{"formula": "ErTeF", "sg": "P4/nmm", "xc": "SOGGA", "total magnetic moment per atom [μ_B/atom]": 0.89}
{"formula": "Co7Al intermetallic", "sg": "Fm-3m", "xc": "OFR2", "total magnetic moment per atom [μ_B/atom]": 1.31}
{"formula": "TiCo2Al2 intermetallic", "sg": "I4/mmm", "case": "at a pressure of 4 GPa", "xc": "PBEsol+SOC", "total magnetic moment per atom [μ_B/atom]": 0.50}
{"formula": "Ni7Ag intermetallic", "sg": "Fm-3m", "xc": "optB88-vdW", "total magnetic moment per atom [μ_B/atom]": 0.48}